Simulation summary

Within EV93, a neutral Al vacancy (site 2 of 2) in BeAl2Te4 (I-4) (35-atom cell) is found to have a calculated largest energy gap near the Fermi level of 1.127 eV and a calculated energy of the lowest unoccupied state relative to the highest occupied state of 0.000 eV.
Within HISS, GaPO2S2 (P1) is found to have a calculated largest energy gap near the Fermi level of 4.961 eV and a calculated energy of the lowest unoccupied state relative to the highest occupied state of 4.961 eV.
A neutral N monovacancy (V_N) (site 1 of 7) in YSc₅AlN₇ (Cm) (28-atom cell) was studied in HSE06, where its calculated largest energy gap near the Fermi level equals 0.773 eV and its calculated energy of the lowest unoccupied state relative to the highest occupied state equals 0.000 eV.
Within HSE06, Ga-site Ge (Ge_Ga) (site 1 of 3) in In₃Ga₃Al₂P₈ (Pm) (1 in 6) is found to have a calculated largest energy gap near the Fermi level of 0.763 eV and a calculated energy of the lowest unoccupied state relative to the highest occupied state of 0.000 eV.